{"formula": "gas-phase dissociation BH3(OMe2)⁺ → BH2(OMe2) + H⁺", "xc": "ωB97M-V//ωB97X-D3(BJ)", "remark": "not checked against measurements", "dissociation energy at 0 K [eV]": 8.94}
{"formula": "gas-phase dissociation PPhCl2⁻ → PPhCl + Cl⁻", "xc": "ωB97M-V//ωB97X-D3(BJ)", "remark": "not checked against measurements", "dissociation energy at 0 K [eV]": 0.79}
{"formula": "the gas-phase dissociation Si2HCl5⁺ → SiHCl2SiCl2⁺ + Cl", "case": "parent molecule: pentachlorodisilane", "xc": "ωB97M-V//ωB97X-D3(BJ)", "remark": "not checked against measurements", "dissociation energy at 0 K [eV]": 2.32}
{"formula": "fragmentation pathway [WSF]⁺ → WS + [F]⁺ (gas phase)", "xc": "ωB97M-V//ωB97X-D3(BJ)", "remark": "not checked against measurements; a ground state's spin is unsure", "dissociation energy at 0 K [eV]": 14.89}
{"formula": "gas-phase dissociation Mo(NtBu)2H⁺ → Mo(NtBu)2⁺ + H", "xc": "ωB97M-V//ωB97X-D3(BJ)", "remark": "not checked against measurements", "dissociation energy at 0 K [eV]": 2.75}
{"formula": "reaction Ru(CO)2(NH3)⁺(g) → Ru(CO)2(g) + NH3⁺(g)", "xc": "ωB97M-V//ωB97X-D3(BJ)", "remark": "not checked against measurements; unsure, as CCSD(T) disagrees", "dissociation energy at 0 K [eV]": 5.10}
{"formula": "gas-phase dissociation Fe(OAc)2⁺ → Fe(OAc) + OAc⁺ (rearranged)", "xc": "ωB97M-V//ωB97X-D3(BJ)", "remark": "not checked against measurements; a ground state's spin is unsure", "dissociation energy at 0 K [eV]": 4.40}
{"formula": "gas-phase dissociation GaCl2(Me-amd)⁺ → GaCl2 + Me-amd⁺ (rearranged)", "case": "Me-amd: N,N'-dimethylacetamidinato", "xc": "ωB97M-V//ωB97X-D3(BJ)", "remark": "not checked against measurements", "dissociation energy at 0 K [eV]": 4.06}
{"formula": "loss of OH from gas-phase Ga(OH)2⁺ to form Ga(OH)⁺", "xc": "ωB97M-V//ωB97X-D3(BJ)", "remark": "not checked against measurements", "dissociation energy at 0 K [eV]": 3.91}
{"formula": "gas-phase dissociation AsH2(OiPr)⁺ → AsH(OiPr) + H⁺", "xc": "ωB97M-V//ωB97X-D3(BJ)", "remark": "not checked against measurements; the ion is at best metastable", "dissociation energy at 0 K [eV]": 7.46}
{"formula": "gas-phase dissociation Ga(OAc)2⁻ (rearranged) → Ga(OAc) + OAc⁻", "xc": "ωB97M-V//ωB97X-D3(BJ)", "remark": "not checked against measurements", "dissociation energy at 0 K [eV]": 1.44}
{"formula": "Br⁻ + AlHBr dissociation channel of isolated AlHBr2⁻", "xc": "ωB97M-V//ωB97X-D3(BJ)", "remark": "not checked against measurements", "dissociation energy at 0 K [eV]": 2.08}
{"formula": "gas-phase dissociation Te(OEt)2⁺ → Te(OEt) + OEt⁺ (rearranged)", "xc": "ωB97M-V//ωB97X-D3(BJ)", "remark": "not checked against measurements", "dissociation energy at 0 K [eV]": 0.80}
{"formula": "gas-phase dissociation Mo(cod)(CO)2⁺ → Mo(CO)2 + cod⁺", "case": "cod: 1,5-cyclooctadiene", "xc": "ωB97M-V//ωB97X-D3(BJ)", "remark": "not checked against measurements; a ground state's spin is unsure", "dissociation energy at 0 K [eV]": 5.19}
{"formula": "gas-phase dissociation SiMeF3⁺ → SiF3⁺ + CH3", "xc": "ωB97M-V//ωB97X-D3(BJ)", "remark": "not checked against measurements", "dissociation energy at 0 K [eV]": 1.74}
{"formula": "MoF2Cl3⁺ → MoF2Cl2⁺ + Cl (gas phase)", "xc": "ωB97M-V//ωB97X-D3(BJ)", "remark": "not checked against measurements", "dissociation energy at 0 K [eV]": 1.78}